- HF with trifluoroacetic acid, 120 °C, 3000 Pa: PBE-D3 (remark: the pressure is the additive's, beside 1,000 Pa of HF) helper's saddle energy on nitride -0.64 eV, helper's share of the nitride's rate 0.99, helper's saddle energy on oxide 0.03 eV, log10 of the nitride's etch rate in nm/min 2.13, log10 of the selectivity for nitride 8.08